Simulation summary

When GaAlO3 (R32) is calculated with MACE-MPA-0 (machine-learned potential), the enthalpy of formation is -2.57 eV per atom. We ran WC on L12 PdPt3 and found that its Debye temperature derived from elastic moduli is 249.5 K.